Zn₂GaNO₂ (Cmc2₁), Cd replacing Ga, 1 in every 6 substituted | PBEsol+SOC | M_tot per cell 0.997 μ_B | largest on-site spin moment 0.220 μ_B | max. abs. orbital moment on a single atom 0.006 μ_B
Sc₇CBr₁₂ (R3), Cl replacing Br (site 3 of 4), 1 in every 24 substituted | DFT-PBEsol | ΔE_sub -0.39 eV
cubic double perovskite Sr₂AlTaO₆, Zn replacing Ta, 1 in every 4 substituted | DFT-PBEsol | ΔE_sub 11.25 eV
HfCu₄Al (F4̄3m), neutral Cu-on-Hf antisite defect, 48-atom cell, chemical potentials of the pure elements | OFR2 (remark: doubtful: it includes the strain energy of another functional's geometry) | E_f 0.46 eV
RuIr3Pt2Ni2Si8 (Cm) | DFT (r2SCAN) | computed energy gap 0.00 eV
TaVN (P3m1), Bi replacing Ta, 1 in every 9 substituted | DFT-PBEsol | ΔE_sub 4.32 eV
Mn2Co4Ga2C, (101) film, about 8 Å thick (on the ordered crystal's own axes), with Fe for the outermost Co | DFT-PBEsol | work function φ 4.92 eV
CdAt₂ (R3̄m), two-dimensional crystal, 2L | HSE06+D3 | ionization potential (IP) 6.34 eV
Cu₂FeAlO₄ (P3̄m1) | DFT-PBEsol | density of states within about 0.2 eV of the Fermi energy 0.445 states/eV per atom | spin polarization near the Fermi level -99.96 % | largest on-site spin moment 0.945 μ_B
Cd2HgTe3 (Cmc21), (010) surface, 11.9 Å film | HSE12s | ionization potential (IP) 5.66 eV
BaCrO4 (I41/amd), Cs substituting for Ba, 1 in 6 | DFT (LDA) | computed ε(lowest unoccupied) − ε(highest occupied) 0.000 eV
Ru₂Ir₉Co (P4/mmm), Ga replacing Co, 1 in every 4 substituted | DFT (r2SCAN) | density of states within about 0.4 eV of the Fermi energy 0.839 states/eV per atom | spin polarization near the Fermi level 0.13 %
scheelite-type ScVO₄, Cd replacing vanadium, 1 in every 4 substituted | PBEsol+U | M_tot per cell 0.999 μ_B | largest on-site spin moment 0.555 μ_B
LaY₅AsP₅ (P1) | DFT (r2SCAN) | mass density 4.681 g/cm³ | ⟨dNN⟩ 2.846 Å | lattice constant a 7.069 Å | lattice parameter b 7.070 Å | c-axis length 7.070 Å | As–neighbour distance averaged over the 6 closest atoms 2.917 Å
MgMnAu₂ (P4/mmm) | vdW-DF2 | density of states within about 0.4 eV of the Fermi energy 0.486 states/eV per atom | spin polarization near the Fermi level -36.29 % | largest on-site spin moment 3.722 μ_B
La3Tl4Sn2 (C2/m) | DFT (r2SCAN) | density of states within about 0.4 eV of the Fermi energy 0.322 states/eV per atom